Calculated properties

Zr3Co8Ni (Cm) by SOGGA => density of states N(E) averaged over approximately EF ± 0.4 eV 1.382 states/eV per atom, spin polarisation of the electronic states near the Fermi level -47.25 %, maximum local spin moment 1.261 μB
BaHf4S8 (R-3m), neutral Ar interstitial, 26-atom cell by DFT (PBEsol) => density of states N(E) averaged over approximately EF ± 0.4 eV 0.306 states/eV per atom
Ti6ZnBi (Pm-3) by rVV10 => density of states N(E) averaged over approximately EF ± 0.4 eV 1.427 states/eV per atom
cubic KCuF3 by rMS-RPBEl => density of states N(E) averaged over approximately EF ± 0.4 eV 0.338 states/eV per atom